Calculated properties

Zinc replacing carbon (ZnC) in 4H-SiC (P6_3mc, hexagonal) (4H polytype, hexagonal carbon site, q = +1, 3 unpaired spins, without phonon-carrier scattering, defect density 1e20 cm⁻³) was studied in r²SCAN + T-matrix and Boltzmann transport (remark: this method missed its lab check on dopants that give free carriers; the defect's scattering is probably a little low; leaves out scattering by the defect's spin or reorientation), where its 300 K lattice thermal conductivity k_⊥c equals 177 W m⁻¹ K⁻¹ and its lattice thermal conductivity along the c axis at 300 K equals 156 W m⁻¹ K⁻¹.